PBEsol on HSE06 geometries gives a missing Ga atom next to a H interstitial in wurtzite GaN (charge +1, spin 3/2, about Cs symmetry, nucleus: Ga with 4 N at 1.93 to 1.94 Å, 1.94 Å from the atom with the most spin, mean of 2 alike, the higher in isotropic coupling's size of 2 such) (remark: a state with opposed spins is lower; the ground state is unsure) a nuclear quadrupole coupling constant (NQCC) of gallium-69 of 9.45 MHz and a N↑ − N↓ in the atom's Voronoi cell of -0.001 electrons.